Task: estimate the DFT-PBEsol result for hexagonal Sc6CoTe2 (P-62m).
Answer: volume 20.8 Å³/atom

Task: estimate the r2SCAN+rVV10 result for triclinic ordered GeS0.5Se0.5 (P1).
Answer: density 4.730 g/cm³, mean distance to the nearest neighbour 2.457 Å, lattice constant a 4.489 Å, lattice constant b 7.415 Å and lattice constant c 10.81 Å